* electron-induced heterolytic cleavage AuF2 → AuF⁺ + F⁻ in the gas phase: CCSD(T)//ωB97X-D3(BJ) (remark: not checked against measurements) 0 K thermochemical threshold energy 10.49 eV
* amorphous indium gallium oxide (In:Ga = 1:5 in atomic ratio) with interstitial hydrogen, 180-atom sample no. 5: HSE06 + transition-state theory with r²SCAN prefactors (remark: a learned potential made the glass; the activation energy is too high, to judge by measurements) E_a of defect diffusion in charge state +1, 100–400 °C 1.18 eV, log10 of the frequency factor D_0 for diffusion in cm²/s, charge +1, 100–400 °C -1.6
* amorphous InGaZnO_x (In/Ga/Zn molar ratio 1/4/1), O atom (bonded to 2 Ga and 1 Zn at 1.80 to 1.97 Å), defect-free, quenched sample 2: LAK on r²SCAN geometries (remark: such values missed their lab check; a learned potential made the glass) ¹⁷O NMR quadrupolar coupling parameter C_Q 4.90 MHz
* a regular Ge-Ge bond near the interface of nitrided GeO2 on Ge(001), 1.1 Å into the Ge from interface 2, total charge 0, reaction: among the atoms of Ge-Ge + H2O, a step that breaks Ge-Ge and O-H and forms Ge-H and Ge-H: r²SCAN+rVV10 (remark: one path at one site in one model; a more direct path may be much lower; not checked against measurements) transition-state energy relative to the isolated neutral site and gas-phase H2O 1.79 eV